Relaxed structures from a DFT study of these cases:
- (2,4-dimethylpentadienyl)(ethylcyclopentadienyl)ruthenium adsorbed on a full inhibitor layer of ethanol (bound by EtOH → C2H5O* + ½ H2; 5.7 per nm²) on bare Ru(0001)
- the reaction Ru(EtCp)(dmpd) → C14H19Ru* + H* (by C-H scission; Ru(EtCp)(dmpd) = (2,4-dimethylpentadienyl)(ethylcyclopentadienyl)ruthenium) at a full inhibitor layer of ethanol (bound by EtOH → C2H5O* + ½ H2; 5.7 per nm²) on bare Ru(0001)
- the reaction [C2H5O]* + Ru(EtCp)(dmpd) → dmpd* + [C2H5O]Ru(EtCp) (Ru(EtCp)(dmpd) = (2,4-dimethylpentadienyl)(ethylcyclopentadienyl)ruthenium) at a full inhibitor layer of ethanol (bound by EtOH → C2H5O* + ½ H2; 5.7 per nm²) on bare Ru(0001)
- (2,4-dimethylpentadienyl)(ethylcyclopentadienyl)ruthenium adsorbed on a full inhibitor layer of ethanol (bound by EtOH → C2H5O* + ½ H2; 5.7 per nm²), less one molecule per cell, on bare Ru(0001)
- the reaction Ru(EtCp)(dmpd) → C14H19Ru* + H* (by C-H scission; Ru(EtCp)(dmpd) = (2,4-dimethylpentadienyl)(ethylcyclopentadienyl)ruthenium) at a full inhibitor layer of ethanol (bound by EtOH → C2H5O* + ½ H2; 5.7 per nm²), less one molecule per cell, on bare Ru(0001)
- the reaction [C2H5O]* + Ru(EtCp)(dmpd) → dmpd* + [C2H5O]Ru(EtCp) (Ru(EtCp)(dmpd) = (2,4-dimethylpentadienyl)(ethylcyclopentadienyl)ruthenium) at a full inhibitor layer of ethanol (bound by EtOH → C2H5O* + ½ H2; 5.7 per nm²), less one molecule per cell, on bare Ru(0001)

They can include metastable forms and reference structures, such as a clean host or a free molecule. Learned potentials proposed many of the starting structures, and made any amorphous part.

A slab (C32H65O9Ru101), relaxed in r2SCAN+rVV10 with the first 50 atoms held:
207
Lattice="13.485 0 0 -6.7425 11.6784 0 0 0 30" pbc="T T F"
Ru 0 1.557 6
Ru 2.697 1.557 6
Ru 5.394 1.557 6
Ru 8.091 1.557 6
Ru 10.788 1.557 6
Ru -1.349 3.893 6
Ru 1.348 3.893 6
Ru 4.045 3.893 6
Ru 6.742 3.893 6
Ru 9.439 3.893 6
Ru -2.697 6.229 6
Ru 0 6.229 6
Ru 2.697 6.229 6
Ru 5.394 6.229 6
Ru 8.091 6.229 6
Ru -4.046 8.564 6
Ru -1.349 8.564 6
Ru 1.348 8.564 6
Ru 4.045 8.564 6
Ru 6.742 8.564 6
Ru -5.394 10.9 6
Ru -2.697 10.9 6
Ru 0 10.9 6
Ru 2.697 10.9 6
Ru 5.394 10.9 6
Ru 1.348 0.779 8.126
Ru 4.045 0.779 8.126
Ru 6.742 0.779 8.126
Ru 9.439 0.779 8.126
Ru 12.136 0.779 8.126
Ru 0 3.114 8.126
Ru 2.697 3.114 8.126
Ru 5.394 3.114 8.126
Ru 8.091 3.114 8.126
Ru 10.788 3.114 8.126
Ru -1.349 5.45 8.126
Ru 1.348 5.45 8.126
Ru 4.045 5.45 8.126
Ru 6.742 5.45 8.126
Ru 9.439 5.45 8.126
Ru -2.697 7.786 8.126
Ru 0 7.786 8.126
Ru 2.697 7.786 8.126
Ru 5.394 7.786 8.126
Ru 8.091 7.786 8.126
Ru -4.046 10.121 8.126
Ru -1.349 10.121 8.126
Ru 1.348 10.121 8.126
Ru 4.045 10.121 8.126
Ru 6.742 10.121 8.126
Ru 2.689 1.549 10.238
Ru 10.777 1.55 10.245
Ru 0.012 1.556 10.24
Ru 5.4 1.554 10.239
Ru -1.343 3.9 10.239
Ru -2.7 6.22 10.238
Ru -0.003 6.227 10.247
Ru 2.702 6.22 10.244
Ru 8.091 6.22 10.236
Ru -4.036 8.563 10.246
Ru 1.353 8.558 10.246
Ru 6.744 8.567 10.216
Ru -2.687 10.894 10.235
Ru -0.01 10.88 10.244
Ru 2.707 10.886 10.239
Ru 8.095 1.588 10.252
Ru 1.35 3.892 10.278
Ru 4.044 3.905 10.253
Ru 6.757 3.885 10.277
Ru 9.424 3.889 10.275
Ru 5.384 6.231 10.256
Ru -1.34 8.57 10.29
Ru 4.045 8.568 10.292
Ru -5.397 10.911 10.269
Ru 5.391 10.899 10.273
Ru 6.778 0.735 12.279
Ru 9.402 0.737 12.287
Ru 1.333 0.775 12.349
Ru 4.054 0.837 12.269
Ru 12.128 0.819 12.285
Ru -0.041 3.12 12.292
Ru 2.727 3.112 12.3
Ru 5.364 3.133 12.309
Ru 10.847 3.064 12.31
Ru 6.71 5.436 12.288
Ru -1.331 5.454 12.281
Ru 1.352 5.486 12.308
Ru 4.09 5.474 12.291
Ru 9.433 5.53 12.344
Ru -2.715 7.702 12.309
Ru 2.666 7.735 12.313
Ru 0.026 7.774 12.306
Ru 5.416 7.765 12.314
Ru 8.055 7.801 12.255
Ru -3.979 10.146 12.303
Ru -1.413 10.13 12.346
Ru 6.756 10.103 12.286
Ru 1.33 10.153 12.28
Ru 4.061 10.121 12.374
Ru 8.001 3.137 12.455
H 9.476 3.889 13.257
O 6.828 8.568 13.794
O 1.371 11.586 13.838
O 4.049 2.234 13.851
O -1.316 2.369 13.852
O 1.469 6.889 13.935
O -2.711 10.322 14.039
O -3.448 6.6 14.066
O 1.273 0.936 14.313
H -1.573 5.733 14.445
O 4.265 10.171 14.366
H 6.626 2.164 14.604
C 7.546 2.759 14.594
H 8.396 2.086 14.682
H 6.68 11.134 14.836
C -2.593 5.844 14.905
H 4.349 8.179 14.911
H 2.759 8.907 14.946
H -5.095 10.707 14.922
H 10.477 4.839 14.993
H -3.421 8.614 14.968
H 0.716 9.321 15.044
H 0.83 4.632 15.15
H -1.692 8.86 15.054
C -2.655 9.377 15.114
C -5.809 11.519 15.115
C 3.924 1.915 15.241
H 2.89 6.134 15.208
C 7.056 8.506 15.198
C 3.814 9.111 15.164
C 1.452 11.336 15.24
H 3.531 0.9 15.309
C -1.303 2.447 15.275
H 7.595 6.438 15.263
C 1.858 6.513 15.257
H 8.081 8.833 15.388
H -0.504 10.538 15.416
H 10.292 1.461 15.461
H 2 2.772 15.466
H 5.859 6.746 15.45
H 2.495 11.11 15.451
H 11.665 0.375 15.577
H -0.262 2.339 15.585
H -1.645 3.446 15.567
C 0.516 10.225 15.629
H 4.925 1.934 15.691
H 3.327 3.923 15.702
H 5.476 4.024 15.723
C 6.857 7.116 15.7
H 6.375 9.217 15.665
H 7.92 0.58 15.757
C 7.59 3.689 15.753
C 0.924 5.48 15.834
C 11.306 1.367 15.855
C 2.994 2.901 15.891
H 1.858 7.409 15.885
H -0.06 5.911 15.998
H 9.611 3.191 16.202
C 6.382 4.233 16.286
C -2.449 6.449 16.292
H -1.751 7.284 16.323
C 8.798 3.836 16.515
C -2.821 10.036 16.469
C 0.948 0.169 16.603
H -3.427 6.803 16.628
H -2.207 10.934 16.552
C 3.973 9.393 16.655
H 0.605 9.992 16.694
H -3.854 10.32 16.653
H 9.131 4.814 16.825
H 1.306 5.119 16.792
H 6.971 7.097 16.784
H 1.919 0.555 16.914
H 0.189 0.901 16.873
H 11.258 1.449 16.945
H 5.004 9.633 16.918
H 2.943 2.739 16.972
H -2.104 5.687 16.995
H 3.352 10.228 16.984
H 3.677 8.51 17.229
H -5.997 10.938 17.176
H -2.516 9.344 17.258
H 6.227 0.278 17.403
C 6.217 4.837 17.569
H 8.901 0.552 17.73
H 4.082 4.457 17.653
H 4.548 6.158 17.772
Ru 7.335 3.039 17.878
C 6.722 0.878 18.149
C 4.827 5.136 18.06
H 8.205 5.647 18.086
C 8.129 1.029 18.316
C 7.333 5.103 18.426
C 6.079 1.661 19.145
H 4.789 5.088 19.149
H 5.013 1.769 19.28
H 10.483 1.975 19.266
C 8.379 1.909 19.422
H 7.062 5.352 19.451
H 9.776 4.333 19.658
C 7.089 2.296 19.921
C 9.72 2.207 20.016
C 9.895 3.642 20.493
H 6.913 2.969 20.747
H 9.897 1.518 20.852
H 10.882 3.787 20.937
H 9.151 3.904 21.248

A slab (C18H45O9Ru100), relaxed in r2SCAN+rVV10 with the first 50 atoms held:
172
Lattice="13.485 0 0 -6.7425 11.6784 0 0 0 25" pbc="T T F"
Ru 0 1.557 6
Ru 2.697 1.557 6
Ru 5.394 1.557 6
Ru 8.091 1.557 6
Ru 10.788 1.557 6
Ru -1.349 3.893 6
Ru 1.348 3.893 6
Ru 4.045 3.893 6
Ru 6.742 3.893 6
Ru 9.439 3.893 6
Ru -2.697 6.229 6
Ru 0 6.229 6
Ru 2.697 6.229 6
Ru 5.394 6.229 6
Ru 8.091 6.229 6
Ru -4.046 8.564 6
Ru -1.349 8.564 6
Ru 1.348 8.564 6
Ru 4.045 8.564 6
Ru 6.742 8.564 6
Ru -5.394 10.9 6
Ru -2.697 10.9 6
Ru 0 10.9 6
Ru 2.697 10.9 6
Ru 5.394 10.9 6
Ru 1.348 0.779 8.126
Ru 4.045 0.779 8.126
Ru 6.742 0.779 8.126
Ru 9.439 0.779 8.126
Ru 12.136 0.779 8.126
Ru 0 3.114 8.126
Ru 2.697 3.114 8.126
Ru 5.394 3.114 8.126
Ru 8.091 3.114 8.126
Ru 10.788 3.114 8.126
Ru -1.349 5.45 8.126
Ru 1.348 5.45 8.126
Ru 4.045 5.45 8.126
Ru 6.742 5.45 8.126
Ru 9.439 5.45 8.126
Ru -2.697 7.786 8.126
Ru 0 7.786 8.126
Ru 2.697 7.786 8.126
Ru 5.394 7.786 8.126
Ru 8.091 7.786 8.126
Ru -4.046 10.121 8.126
Ru -1.349 10.121 8.126
Ru 1.348 10.121 8.126
Ru 4.045 10.121 8.126
Ru 6.742 10.121 8.126
Ru 2.687 1.546 10.245
Ru 0.016 1.555 10.249
Ru 5.395 1.558 10.242
Ru 8.089 1.576 10.238
Ru 10.786 1.553 10.24
Ru -1.345 3.898 10.239
Ru 4.048 3.905 10.247
Ru -2.698 6.217 10.238
Ru 2.703 6.222 10.247
Ru 8.095 6.223 10.239
Ru 6.742 8.562 10.227
Ru -2.688 10.893 10.245
Ru -0.008 10.882 10.244
Ru 2.706 10.889 10.241
Ru 1.352 3.895 10.279
Ru 6.746 3.884 10.257
Ru 9.425 3.886 10.254
Ru -0.003 6.228 10.253
Ru 5.381 6.227 10.252
Ru -4.039 8.559 10.257
Ru -1.346 8.566 10.299
Ru 1.35 8.567 10.26
Ru 4.043 8.569 10.29
Ru -5.395 10.906 10.285
Ru 5.393 10.899 10.284
Ru 4.062 0.833 12.277
Ru 6.79 0.767 12.289
Ru 9.384 0.781 12.284
Ru 12.128 0.829 12.292
Ru -0.038 3.122 12.297
Ru 2.731 3.115 12.299
Ru 5.378 3.122 12.327
Ru 8.091 3.15 12.303
Ru 10.796 3.083 12.29
Ru -1.341 5.446 12.282
Ru 6.724 5.398 12.281
Ru 1.351 5.485 12.314
Ru 4.088 5.467 12.296
Ru 9.416 5.476 12.317
Ru -2.721 7.686 12.321
Ru 2.67 7.741 12.315
Ru 0.027 7.771 12.323
Ru 5.404 7.758 12.318
Ru 8.042 7.793 12.267
Ru -3.976 10.137 12.321
Ru -1.406 10.125 12.349
Ru 6.75 10.085 12.301
Ru 1.323 10.16 12.304
Ru 1.337 0.765 12.372
Ru 4.046 10.142 12.367
O 8.099 0.065 13.838
O 4.089 2.28 13.838
O -1.329 2.416 13.845
O 6.776 8.432 13.848
O 1.433 6.953 13.91
O -3.601 6.465 14.084
O -2.644 10.292 14.051
O 1.339 0.858 14.345
O 4.189 10.33 14.348
H -1.831 5.48 14.567
H -3.088 8.453 14.887
H -5.309 10.573 14.931
H 6.543 11.243 14.879
H 10.154 4.641 14.99
C -2.863 5.635 14.964
H 7.303 6.048 15.006
H 4.033 8.376 14.993
H 2.537 9.302 15.018
H -1.442 9.03 15.147
C -2.494 9.342 15.114
C -5.894 11.484 15.137
C 8.104 0.314 15.24
H 0.783 4.766 15.216
C 6.949 8.158 15.239
C 3.621 9.379 15.205
C 4.142 2.084 15.252
C -1.197 2.584 15.253
H 2.762 6.336 15.338
H 5.601 6.478 15.28
C 1.724 6.687 15.28
H 7.925 1.388 15.38
H 3.663 1.123 15.461
H 5.199 2.031 15.54
H -0.186 2.262 15.51
H -1.282 3.651 15.479
H 7.991 8.385 15.493
H -0.674 11.382 15.467
H 9.104 0.079 15.606
H 2.379 3.215 15.631
C 6.632 6.716 15.558
H 11.292 0.734 15.686
H 10.237 2.158 15.689
H 3.879 4.17 15.696
C 0.774 5.662 15.844
H 1.65 7.628 15.836
H 6.298 8.843 15.79
H 0.505 10.1 15.779
C 3.423 3.209 15.95
H -0.239 6.06 15.871
C 0.299 11.166 15.913
C 11.227 1.788 15.969
C -2.798 6.205 16.367
H -2.187 7.105 16.416
C -2.916 9.915 16.45
H -3.988 10.091 16.481
C 0.943 0.143 16.619
H 6.761 6.529 16.628
H 9.678 6.45 16.708
C 3.866 9.731 16.666
H -2.406 10.855 16.666
H 4.924 9.934 16.844
H 1.95 0.477 16.874
H 0.241 0.925 16.906
H 1.068 5.383 16.86
H 3.46 3.077 17.035
H 3.306 10.616 16.972
H 0.26 11.381 16.984
H 11.34 1.879 17.053
H -2.374 5.465 17.05
H -2.669 9.207 17.246
H -6.028 10.935 17.219
H 3.564 8.9 17.311

A slab (C18H45O9Ru100), relaxed in r2SCAN+rVV10 with the first 50 atoms held:
172
Lattice="13.485 0 0 -6.7425 11.6784 0 0 0 25" pbc="T T F"
Ru 0 1.557 6
Ru 2.697 1.557 6
Ru 5.394 1.557 6
Ru 8.091 1.557 6
Ru 10.788 1.557 6
Ru -1.349 3.893 6
Ru 1.348 3.893 6
Ru 4.045 3.893 6
Ru 6.742 3.893 6
Ru 9.439 3.893 6
Ru -2.697 6.229 6
Ru 0 6.229 6
Ru 2.697 6.229 6
Ru 5.394 6.229 6
Ru 8.091 6.229 6
Ru -4.046 8.564 6
Ru -1.349 8.564 6
Ru 1.348 8.564 6
Ru 4.045 8.564 6
Ru 6.742 8.564 6
Ru -5.394 10.9 6
Ru -2.697 10.9 6
Ru 0 10.9 6
Ru 2.697 10.9 6
Ru 5.394 10.9 6
Ru 1.348 0.779 8.126
Ru 4.045 0.779 8.126
Ru 6.742 0.779 8.126
Ru 9.439 0.779 8.126
Ru 12.136 0.779 8.126
Ru 0 3.114 8.126
Ru 2.697 3.114 8.126
Ru 5.394 3.114 8.126
Ru 8.091 3.114 8.126
Ru 10.788 3.114 8.126
Ru -1.349 5.45 8.126
Ru 1.348 5.45 8.126
Ru 4.045 5.45 8.126
Ru 6.742 5.45 8.126
Ru 9.439 5.45 8.126
Ru -2.697 7.786 8.126
Ru 0 7.786 8.126
Ru 2.697 7.786 8.126
Ru 5.394 7.786 8.126
Ru 8.091 7.786 8.126
Ru -4.046 10.121 8.126
Ru -1.349 10.121 8.126
Ru 1.348 10.121 8.126
Ru 4.045 10.121 8.126
Ru 6.742 10.121 8.126
Ru -1.35 3.905 10.246
Ru 4.061 3.898 10.23
Ru 6.736 3.87 10.24
Ru 9.44 3.891 10.25
Ru -0.001 6.22 10.222
Ru 8.112 6.237 10.246
Ru -4.045 8.548 10.246
Ru 6.747 8.56 10.221
Ru -2.683 10.911 10.231
Ru -0.005 10.901 10.243
Ru 2.707 10.891 10.245
Ru 0.008 1.545 10.254
Ru 10.777 1.548 10.26
Ru 2.692 1.558 10.256
Ru 5.405 1.554 10.283
Ru 8.093 1.561 10.251
Ru 1.354 3.892 10.27
Ru -2.694 6.213 10.289
Ru 2.7 6.232 10.269
Ru 5.38 6.234 10.274
Ru -1.334 8.563 10.251
Ru 1.347 8.565 10.272
Ru 4.043 8.571 10.269
Ru -5.408 10.911 10.274
Ru 5.39 10.9 10.28
Ru 3.991 0.787 12.318
Ru 6.769 0.766 12.312
Ru 9.395 0.763 12.31
Ru 12.143 0.812 12.308
Ru -0.017 3.074 12.306
Ru 5.37 3.145 12.32
Ru 10.834 3.094 12.304
Ru 2.699 3.152 12.277
Ru 8.095 3.169 12.3
Ru 4.047 5.421 12.324
Ru 6.783 5.424 12.267
Ru 9.432 5.418 12.323
Ru -1.314 5.467 12.318
Ru 1.315 5.463 12.312
Ru -2.71 7.815 12.299
Ru 0.018 7.761 12.314
Ru 2.721 7.782 12.302
Ru 5.419 7.788 12.3
Ru 8.059 7.801 12.294
Ru -4.009 10.098 12.261
Ru -1.386 10.082 12.299
Ru 6.74 10.089 12.301
Ru 1.31 10.163 12.294
Ru 1.426 0.775 12.355
Ru 4.032 10.114 12.367
O 6.779 8.486 13.846
O -1.369 2.369 13.864
O 8.147 4.587 13.907
O -0.009 6.139 13.876
O -2.624 9.357 13.867
O 1.284 11.62 13.872
O 4.406 4.116 13.964
O 2.746 0.549 14.052
O 4.008 10.058 14.369
H 2.652 8.513 14.609
H 4.352 8.05 14.716
H 2.558 2.471 14.825
H 5.698 5.366 14.978
C 3.652 8.866 14.983
H 4.921 1.653 15.129
H 9.271 3.392 15.114
C 2.784 1.444 15.155
C 8.379 4.023 15.194
C 4.923 4.616 15.192
C 7.008 8.289 15.243
H 11.897 0.164 15.346
C 12.065 2.303 15.29
C -0.011 5.822 15.271
H 7.766 7.509 15.337
C -2.389 9.405 15.27
H -5.204 10.016 15.339
C 1.057 11.362 15.261
H 0.067 0.775 15.376
H 7.53 3.371 15.431
H 0.601 4.922 15.407
H 3.321 6.01 15.422
H -2.337 7.271 15.409
H -1.322 9.598 15.431
H 1.201 10.289 15.43
H 0.01 11.603 15.478
H 11.03 2.479 15.604
H -1.04 5.577 15.56
C 12.542 0.951 15.748
H -0.798 3.11 15.69
H 5.395 3.789 15.731
H 6.085 7.912 15.697
H -2.951 10.253 15.67
C 4.131 1.408 15.846
H 1.561 7.176 15.815
H 9.77 0.251 15.858
H 1.994 1.147 15.857
H -0.055 7.876 15.9
H -3.886 7.986 15.853
C -2.808 8.113 15.922
C 7.438 9.582 15.886
H 6.616 10.292 15.86
H 8.569 1.557 15.967
C 3.804 5.223 16.006
H 9.391 5.737 15.989
C 8.739 0.493 16.119
C 0.527 6.972 16.084
H 4.335 0.421 16.262
H 3.051 4.47 16.253
C 8.576 5.068 16.264
H 7.67 5.655 16.421
C 3.611 9.015 16.498
H 4.152 2.132 16.665
H 12.549 0.885 16.841
H 4.568 9.41 16.849
H 2.827 9.704 16.812
H 4.187 5.653 16.935
H 7.735 9.418 16.926
H -2.521 8.096 16.977
H 3.438 8.05 16.979
H 8.578 0.265 17.177
H 8.833 4.579 17.208
H 0.485 6.737 17.151

A slab (C23H51O8Ru100), relaxed in r2SCAN+rVV10 with the first 50 atoms held:
182
Lattice="13.485 0 0 -6.7425 11.6784 0 0 0 30" pbc="T T F"
Ru 0 1.557 6
Ru 2.697 1.557 6
Ru 5.394 1.557 6
Ru 8.091 1.557 6
Ru 10.788 1.557 6
Ru -1.349 3.893 6
Ru 1.348 3.893 6
Ru 4.045 3.893 6
Ru 6.742 3.893 6
Ru 9.439 3.893 6
Ru -2.697 6.229 6
Ru 0 6.229 6
Ru 2.697 6.229 6
Ru 5.394 6.229 6
Ru 8.091 6.229 6
Ru -4.046 8.564 6
Ru -1.349 8.564 6
Ru 1.348 8.564 6
Ru 4.045 8.564 6
Ru 6.742 8.564 6
Ru -5.394 10.9 6
Ru -2.697 10.9 6
Ru 0 10.9 6
Ru 2.697 10.9 6
Ru 5.394 10.9 6
Ru 1.348 0.779 8.126
Ru 4.045 0.779 8.126
Ru 6.742 0.779 8.126
Ru 9.439 0.779 8.126
Ru 12.136 0.779 8.126
Ru 0 3.114 8.126
Ru 2.697 3.114 8.126
Ru 5.394 3.114 8.126
Ru 8.091 3.114 8.126
Ru 10.788 3.114 8.126
Ru -1.349 5.45 8.126
Ru 1.348 5.45 8.126
Ru 4.045 5.45 8.126
Ru 6.742 5.45 8.126
Ru 9.439 5.45 8.126
Ru -2.697 7.786 8.126
Ru 0 7.786 8.126
Ru 2.697 7.786 8.126
Ru 5.394 7.786 8.126
Ru 8.091 7.786 8.126
Ru -4.046 10.121 8.126
Ru -1.349 10.121 8.126
Ru 1.348 10.121 8.126
Ru 4.045 10.121 8.126
Ru 6.742 10.121 8.126
Ru 0.005 1.546 10.231
Ru 8.09 1.568 10.248
Ru -1.357 3.901 10.244
Ru 0.005 6.225 10.219
Ru 8.113 6.249 10.248
Ru -4.062 8.571 10.243
Ru -2.697 10.91 10.241
Ru -0.011 10.896 10.241
Ru 2.71 10.89 10.246
Ru 2.7 1.548 10.26
Ru 10.781 1.547 10.254
Ru 5.385 1.558 10.278
Ru 1.351 3.907 10.27
Ru 4.046 3.899 10.256
Ru 6.737 3.873 10.25
Ru 9.442 3.888 10.256
Ru -2.7 6.214 10.259
Ru 2.701 6.227 10.274
Ru 5.383 6.234 10.259
Ru -1.328 8.573 10.256
Ru 1.347 8.565 10.271
Ru 4.046 8.576 10.262
Ru 6.756 8.556 10.257
Ru -5.395 10.9 10.261
Ru 5.386 10.891 10.269
Ru 6.772 5.473 12.245
Ru -2.712 7.766 12.25
Ru 1.362 0.739 12.279
Ru 6.779 0.774 12.29
Ru 9.39 0.767 12.304
Ru 12.157 0.81 12.297
Ru -0.034 3.069 12.275
Ru 2.665 3.113 12.297
Ru 10.829 3.081 12.308
Ru 5.382 3.167 12.325
Ru 8.119 3.164 12.323
Ru 4.084 5.44 12.339
Ru 9.433 5.402 12.311
Ru -1.319 5.467 12.295
Ru 1.307 5.475 12.31
Ru 0.009 7.771 12.308
Ru 2.72 7.794 12.307
Ru 5.384 7.782 12.276
Ru -3.975 10.148 12.334
Ru -1.412 10.108 12.326
Ru 6.743 10.128 12.297
Ru 1.311 10.161 12.294
Ru 4.044 0.837 12.373
Ru 8.079 7.831 12.362
Ru 4.047 10.103 12.361
O 1.291 11.641 13.848
O -1.306 2.273 13.889
O 8.416 4.521 13.944
O -0.043 6.123 13.863
O 4.858 4.409 14.025
H 1.709 2.403 14.102
O -2.669 9.921 14.057
H -2.545 7.792 14.241
O 7.858 7.897 14.335
H 2.92 8.203 14.445
H 6.591 9.556 14.427
O 3.947 10.017 14.363
C 4.383 1.234 14.513
H 5.166 2.005 14.556
H 3.016 3.586 14.553
H 4.676 8.115 14.736
H 4.814 0.289 14.845
C -2.616 8.757 14.842
C 2.395 2.753 14.922
H 6.262 5.7 14.881
C 3.789 8.768 14.921
H 9.887 3.558 15.008
C 7.462 9.075 14.965
H -5.22 9.834 14.963
C 5.646 4.825 15.138
C 9.047 4.241 15.189
H -0.037 4.615 15.231
C -0.036 5.71 15.228
H -3.207 5.987 15.22
H -0.5 8.749 15.173
H 5.55 11.571 15.213
H 0.405 0.676 15.261
C 12.208 2.039 15.3
C 1.11 11.431 15.254
C 3.263 1.636 15.394
H 6.327 4.003 15.382
H 2.078 5.929 15.403
H -3.558 8.638 15.387
H 1.22 10.361 15.442
H 6.826 0.036 15.504
C 12.865 0.722 15.639
H 11.176 2.047 15.662
H 1.732 3.16 15.69
H -0.967 6.049 15.693
H 9.865 0.202 15.79
H 8.768 1.606 15.808
H -0.752 2.877 15.773
H 8.32 3.721 15.825
C -1.421 8.803 15.762
C 9.524 5.511 15.852
C 1.179 6.248 15.935
C 8.861 0.545 16.042
H 8.7 6.215 15.972
H 1.162 7.339 15.962
H 4.078 5.953 16.073
C 4.764 5.143 16.323
H -1.431 9.748 16.308
H 6.216 8.05 16.401
C 7.03 8.776 16.391
C 3.523 8.869 16.418
H -1.441 7.979 16.479
C 2.997 1.091 16.602
H 4.181 4.27 16.628
H 2.558 9.339 16.611
H 12.899 0.601 16.727
H 9.964 5.285 16.827
H 3.533 7.887 16.892
H 7.871 8.35 16.944
H 4.297 9.486 16.876
H 6.708 9.687 16.9
H 1.229 5.874 16.961
H 8.695 0.409 17.115
H 5.626 1.217 17.142
H 2.078 1.403 17.101
H 5.379 5.463 17.169
H -4.04 10.016 17.216
C 3.816 0.156 17.372
C 5.126 0.353 17.563
C -3.655 10.681 17.995
H -1.022 11.349 18.161
H -4.526 11.033 18.555
H -3.016 10.106 18.665

A molecule (C9H14ORu), relaxed in r2SCAN+rVV10:
25
C9H14ORu
C -0.492 2.987 -0.923
C 0.596 2.654 -1.921
O 0.752 1.263 -2.06
H -1.444 2.563 -1.248
H -0.606 4.067 -0.818
H -0.247 2.563 0.053
H 0.359 3.075 -2.906
H 1.555 3.081 -1.603
Ru 0.373 -0.425 -1.401
C -1.184 -1.039 -0.156
C 0.066 -1.072 0.562
C 0.394 -0.332 1.814
C 0.057 -1.152 3.062
C 0.904 -2.033 -0.104
C 0.189 -2.578 -1.207
C -1.094 -1.961 -1.251
H -2.035 -0.422 0.091
H 1.458 -0.076 1.811
H -0.157 0.612 1.829
H 0.616 -2.089 3.073
H -1.005 -1.399 3.088
H 0.301 -0.599 3.97
H 1.922 -2.267 0.168
H 0.576 -3.281 -1.928
H -1.854 -2.138 -1.997
